DFT-r2SCAN run on Rb2Al2Sb2O7 (P-3m1) finished: Rb-projected mean phonon frequency = 86 cm-1, Al-projected mean phonon frequency = 481 cm-1, Sb-projected mean phonon frequency = 167 cm-1, O-projected mean phonon frequency = 441 cm-1
r2SCAN+rVV10 run on MgSn2Se4 (C2/m) finished: Mg-projected mean phonon frequency = 193 cm-1, Sn-projected mean phonon frequency = 90 cm-1, Se-projected mean phonon frequency = 127 cm-1
DFT-r2SCAN run on ZrSn2 (Fddd) finished: Zr-projected mean phonon frequency = 154 cm-1, Sn-projected mean phonon frequency = 118 cm-1
r2SCAN+U run on Sc2VMoO6 (R3) finished: Sc-projected mean phonon frequency = 276 cm-1, V-projected mean phonon frequency = 292 cm-1, Mo-projected mean phonon frequency = 227 cm-1, O-projected mean phonon frequency = 432 cm-1
r2SCAN+rVV10 run on Ba2GaSbO (P21/m) finished: Ba-projected mean phonon frequency = 86 cm-1, Ga-projected mean phonon frequency = 143 cm-1, Sb-projected mean phonon frequency = 95 cm-1, O-projected mean phonon frequency = 321 cm-1
DFT-r2SCAN run on CaCu2O4 (I4_1/a) finished: Ca-projected mean phonon frequency = 218 cm-1, Cu-projected mean phonon frequency = 282 cm-1, O-projected mean phonon frequency = 460 cm-1
r2SCAN+rVV10 run on TlHoS2 (R-3m) finished: Tl-projected mean phonon frequency = 44 cm-1, Ho-projected mean phonon frequency = 107 cm-1, S-projected mean phonon frequency = 219 cm-1
DFT-r2SCAN run on CuGeAsSe (R3m) finished: centroid of the phonon DOS = 163 cm-1, Debye temperature ΘD based on the mean phonon frequency ⟨ω⟩ = 313 K, largest phonon band gap = 19 cm-1, zero-point vibrational energy (ZPVE) = 30.3 meV atom⁻¹, constant-volume specific heat (Cv, 298 K) = 0.324 J/(g K)
r2SCAN+U+rVV10 run on Mn(H2SO4)2(HSO4)2 (P2_1/c) finished: Mn-projected mean phonon frequency = 184 cm-1, H-projected mean phonon frequency = 1585 cm-1, S-projected mean phonon frequency = 678 cm-1, O-projected mean phonon frequency = 512 cm-1
DFT-r2SCAN run on SrVO3Cl (Pnma) finished: Sr-projected mean phonon frequency = 108 cm-1, V-projected mean phonon frequency = 372 cm-1, O-projected mean phonon frequency = 442 cm-1, Cl-projected mean phonon frequency = 165 cm-1
r2SCAN+rVV10 run on AgInSnTe4 (I-4) finished: Ag-projected mean phonon frequency = 78 cm-1, In-projected mean phonon frequency = 113 cm-1, Sn-projected mean phonon frequency = 130 cm-1, Te-projected mean phonon frequency = 101 cm-1
DFT-r2SCAN run on LaBiO3 (Pnma) finished: La-projected mean phonon frequency = 126 cm-1, Bi-projected mean phonon frequency = 108 cm-1, O-projected mean phonon frequency = 324 cm-1
DFT-r2SCAN run on Pb3TiO5 (P2_1) finished: Pb-projected mean phonon frequency = 83 cm-1, Ti-projected mean phonon frequency = 371 cm-1, O-projected mean phonon frequency = 361 cm-1
r2SCAN+rVV10 run on Hg3BeSe4 (I-42m) finished: Hg-projected mean phonon frequency = 59 cm-1, Be-projected mean phonon frequency = 431 cm-1, Se-projected mean phonon frequency = 152 cm-1
r2SCAN+rVV10 run on FePd2O6 (P-31m) finished: Fe-projected mean phonon frequency = 259 cm-1, Pd-projected mean phonon frequency = 258 cm-1, O-projected mean phonon frequency = 461 cm-1
r2SCAN+U run on Cr2VO5 (I4_1/amd) finished: Cr-projected mean phonon frequency = 300 cm-1, V-projected mean phonon frequency = 377 cm-1, O-projected mean phonon frequency = 456 cm-1
DFT-r2SCAN run on orthorhombic perovskite CaIrO3 finished: Ca-projected mean phonon frequency = 225 cm-1, Ir-projected mean phonon frequency = 180 cm-1, O-projected mean phonon frequency = 426 cm-1
DFT-r2SCAN run on La2ThS5 (Pnma) finished: La-projected mean phonon frequency = 106 cm-1, Th-projected mean phonon frequency = 103 cm-1, S-projected mean phonon frequency = 219 cm-1
DFT-r2SCAN run on Ag2AlBS4 (I-4) finished: Ag-projected mean phonon frequency = 72 cm-1, Al-projected mean phonon frequency = 326 cm-1, B-projected mean phonon frequency = 555 cm-1, S-projected mean phonon frequency = 281 cm-1
r2SCAN+U run on BaMnSnF6 (P3) finished: Ba-projected mean phonon frequency = 99 cm-1, Mn-projected mean phonon frequency = 193 cm-1, Sn-projected mean phonon frequency = 113 cm-1, F-projected mean phonon frequency = 231 cm-1
DFT-r2SCAN run on rhombohedral GdOF finished: Gd-projected mean phonon frequency = 142 cm-1, O-projected mean phonon frequency = 413 cm-1, F-projected mean phonon frequency = 274 cm-1
DFT-r2SCAN run on LaYGa2O6 (Pmc21) finished: La-projected mean phonon frequency = 142 cm-1, Y-projected mean phonon frequency = 175 cm-1, Ga-projected mean phonon frequency = 237 cm-1, O-projected mean phonon frequency = 415 cm-1
DFT-r2SCAN run on SrCuScS3 (Cmcm) finished: Sr-projected mean phonon frequency = 106 cm-1, Cu-projected mean phonon frequency = 130 cm-1, Sc-projected mean phonon frequency = 199 cm-1, S-projected mean phonon frequency = 240 cm-1
r2SCAN+U run on La5Mo4O16 (P1) finished: La-projected mean phonon frequency = 122 cm-1, Mo-projected mean phonon frequency = 253 cm-1, O-projected mean phonon frequency = 404 cm-1